Computed values

formula & space group & case & theory & result \\
\hline
monoclinic CaS2O7 & P21 & - & HSE & calculated direct band gap 7.73 eV \\
rhombohedral La2CTe & R-3m & - & HSE & calculated E_g 0.20 eV \\
orthorhombic Mg3MnO4 & Pmmn & - & r²SCAN+rVV10 & E_f -2.67 eV atom⁻¹ \\
rhombohedral AgGa3SiSe2 & R3m & - & GGA-PBE & calculated density 5.13 g/cm^3; cohesion energy 3.04 eV atom⁻¹; N(E_F) 0.13 per eV per atom \\
double perovskite Sr2NiReO6 & - & - & r²SCAN+U+rVV10 & calculated density 7.11 g/cm^3; N(E_F) 0.391 per eV per atom \\
monoclinic CoFeAsO5 & C2/c & - & a learned potential, which relaxed it where DFT didn't & relaxed volume (MLIP only) 11.65 Å³ per atom; formation energy (MLIP relaxation, no DFT) -1.550 eV atom⁻¹; energy above hull (E_hull) from relaxation with only a machine learning interatomic potential 23 meV per atom \\
CrAsO4 & P21/c & - & GGA-PBE & bulk modulus B_0 196 GPa \\
orthorhombic Al3SeS2Cl3 & Pmn21 & - & r²SCAN+rVV10 & net magnetization 0.00 Bohr magnetons per atom \\
tetragonal Tl2AgGaF6 & I4/m & - & r²SCAN & calculated E_g 3.30 eV \\
VCoNi2 & Cmcm & no spin & r²SCAN & bulk modulus B_0 252 GPa \\
hexagonal La3NbSb5 & P63/mcm & - & r²SCAN+rVV10 & net magnetization 0.00 Bohr magnetons per atom \\
tetragonal Li5Mn3N4 & P-42m & - & r²SCAN & E_f -0.56 eV atom⁻¹ \\